Simulation summary

formula, symmetry, system, theory, remark, result
monoclinic HfO2, P21/c, "In on Hf's site next to Lu on Hf's site, net spin 1 μB at charge -1 and 0 μB at charge -2, in a metastable form at charge -2", DD-r2SCAN, one charge is never the lowest (negative U); the pair isn't bound at some charges; such values missed their lab check, "effective phonon energy at charge -1, -1/-2 configuration coordinate 27 meV; Franck–Condon relaxation energy in charge state -2 after a vertical transition from charge state -1 1.34 eV; dimensionless Huang–Rhys coupling constant S for the defect relaxing in charge state -2 from its charge -1 geometry 40; effective phonon energy at charge -2, -1/-2 configuration coordinate 29 meV; emission FWHM at 0 K for electron capture in charge state -1 0.54 eV"
monoclinic ZrO2, P21/c, "La on Zr's site, net spin 2 μB at charge +1 and 1 μB at charge 0", DD-r2SCAN, the same atoms are lower as another defect; such values missed their lab check, "effective phonon energy at charge +1, +1/0 configuration coordinate 37 meV; Franck–Condon relaxation energy in charge state 0 after a vertical transition from charge state +1 1.48 eV; dimensionless Huang–Rhys coupling constant S for the defect relaxing in charge state 0 from its charge +1 geometry 35; effective phonon energy at charge 0, +1/0 configuration coordinate 38 meV; emission FWHM at 0 K for electron capture in charge state +1 0.67 eV"